Calculated properties

compound & symmetry & theory & result \\
\hline
Ba3WO5Cl2 & Cmcm & r2SCAN & energy spacing of the two uppermost valence bands 0.08 eV \\
Nb$_{3}$Rb$_{2}$Cl$_{9}$ & C2/m & r²SCAN+rVV10 & elastic constant C$_{44}$ 2.2 GPa; elastic constant C$_{55}$ 6.0 GPa; elastic constant C$_{66}$ 5.3 GPa; elastic constant C$_{15}$ 2.6 GPa; elastic constant C$_{25}$ -2.1 GPa; elastic constant C$_{35}$ 2.1 GPa \\
IrRh$_{4}$Ni & Cmc2$_{1}$ & r2SCAN & DOS at the Fermi level (SOC included) 1.27 per eV per atom; cohesive energy including spin-orbit coupling 5.30 eV atom⁻¹ \\
Pd2AuAs & Cmcm & r2SCAN & volume per atom 16.2 Å3/atom \\
Cd$_{2}$PAt & I$\bar{4}$2d & r²SCAN+rVV10 shifted to the HSE06 gap & long-wavelength refractive index 2.63; ion-clamped dielectric constant 6.92; refractive index n (λ = 589 nm) 2.93; long-wavelength Δn 0.034; 589 nm birefringence 0.041; direct-transition absorption onset at α = 1 × 10⁴ cm⁻¹ 1.54 eV \\
Al$_{3}$Ni$_{2}$Y & P6/mmm & r2SCAN & average partial charge on yttrium by Bader partitioning 1.67 e; average partial charge on nickel by Bader partitioning -2.51 e; average partial charge on aluminum by Bader partitioning 1.11 e \\
Ag$_{3}$PtSr$_{4}$ & Pmm2 & r2SCAN & spectral width of the indefinite-permittivity range 0.00 eV; average imaginary part of the interband relative permittivity (800–2500 nm) 19 \\
K2Na2ThSe4 & C2/m & r²SCAN+rVV10 shifted to the HSE06 gap & direct-transition absorption onset at α = 1 × 10⁴ cm⁻¹ 3.17 eV; calculated blueshift of the absorption onset from the bandgap 0.17 eV; direct-transition absorption onset at α = 10 × 10⁴ cm⁻¹ 3.70 eV; direct absorption coefficient at 589 nm 0.00 per μm; η$_{max}$ of an ideal 0.5 μm thick solar cell (direct transitions only) 2.8 % \\
Pt$_{2}$SrBa$_{3}$ & C2/m & r²SCAN+rVV10 & volume per atom 42.8 Å3/atom \\
Ga$_{2}$In & I4/mmm & r2SCAN & Ga NQCC (absolute value) 4.40 MHz; highest nuclear quadrupole resonance frequency of gallium 2.20 MHz \\
Na2Eu(CO3)F3 & Pbca & r2SCAN & magnetization M 0.60 μ_B/atom \\
Sc4TiRu5 & P4/mmm & r2SCAN & CIE L* 73; a* coordinate in CIELAB color space 0.00; colour coordinate b* -2; colour coordinate C* (CIELAB) 2 \\
Mo$_{5}$VTa$_{6}$ & Immm & r2SCAN & calculated band gap with SOC 0.00 eV \\
Ta4Nb5Rh & P4/mmm & r2SCAN & bulk modulus B 198 GPa \\
LaTl$_{3}$O$_{6}$ & P2$_{1}$/m & r²SCAN shifted to the HSE06 gap & refractive index at 589 nm for light polarized at 14° to a 2.59; refractive index at 589 nm at 33° to the c axis 2.76; index of refraction along b at a wavelength of 589 nm 2.76 \\
Fe$_{4}$TaMg & F$\bar{4}$3m & r2SCAN & imaginary part of the interband dielectric function at 0.5 eV 73; imaginary part of the interband dielectric function at 0.75 eV 60; imaginary part of the interband dielectric function at 1 eV 40; imaginary part of the interband dielectric function at 1.25 eV 37; imaginary part of the interband dielectric function at 1.5 eV 37; imaginary part of the interband dielectric function at 2 eV 25 \\